DFT (PBEsol) gives VW (space group Pm-3m) a longitudinal speed of sound in a polycrystal of 5.108 km/s, a transverse speed of sound in a polycrystal of 2.258 km/s and an elastic Debye temperature of 313.5 K.

Experiment gives ZnTe (F-43m) at ambient pressure a shear modulus of 23.5 GPa, a Young's modulus of 61.1 GPa, a C11 of 71.3 GPa (300 K) and a C12 of 40.7 GPa (300 K). Experiment gives ZnTe (cubic, F-43m) at ambient pressure a C44 of 31.1 GPa (single crystal, 298 K). DFT (PBEsol) predicts that zinc blende ZnTe (at a pressure of 3 GPa) has a shear modulus (Hill average) of 24.28 GPa, a Young's modulus (Hill average) of 64.82 GPa, an elastic constant C11 of 85.64 GPa, an elastic constant C12 of 55.13 GPa and an elastic constant C44 of 33.17 GPa.

DFT (PBEsol) predicts that BaAlGeH (space group P3m1) (+1% biaxial strain in the (0001) plane) has a shear modulus (Hill average) of 39.00 GPa, a Young's modulus (Hill average) of 91.79 GPa, an elastic constant C11 of 121.8 GPa, an elastic constant C12 of 25.11 GPa and an elastic constant C13 of 23.99 GPa.

DFT (PBEsol) predicts that LiInO2 (space group I41/amd) (+2% biaxial strain in the (001) plane) (remark: doubtful) has a hole mass (harmonic mean over directions) of 1.355 m_e.

DFT (PBEsol) gives B$_{2}$NP (space group P3m1) (at a pressure of 4.5 GPa) a lowest optical phonon at the zone centre (negative if imaginary) of 264.0 cm⁻¹.

DFT (PBEsol) gives GaAlSb$_{2}$ (space group P-4m2) a hole mass (harmonic mean over directions) of 0.092 m_e.

DFT (PBEsol) predicts that Li$_{2}$PtIn (space group F-43m) has a volume of 16 Å³/atom.

PET-OMAD-S (machine-learned potential) gives K$_{7}$NaO$_{4}$ (space group P-43m) (remark: doubtful: the cell and its end members may not have kept one structure) an energy of mixing from Na2O and K2O in the Fm-3m structure of 22.28 meV/atom.

WC predicts that BN (space group F-43m) (+2.4% uniaxial strain along [110], other dimensions held) has a hole mass (harmonic mean over directions) of 0.578 m_e.

DFT (PBEsol) gives AuCu I (+1.5% (001) biaxial strain, out-of-plane dimension fixed) a mean distance to the nearest neighbour of 2.694 Å, a shortest distance from Au to its first shell of neighbours of 2.694 Å and a longest distance from Au to its first shell of neighbours of 2.883 Å.

BLYP gives LiIrAl$_{2}$ (space group Fm-3m) (at the lattice parameters of LiIrGa$_{2}$) a computed band gap of 0.0 eV.

In experiments on unstrained InP (cubic (-43m), F-43m), the band gap is 1.35 eV. GW (G0W0 from LDA) gives ZB indium(III) phosphide (under biaxial strain of +1.5% in the (001) plane) a computed smallest direct gap of 1.062 eV.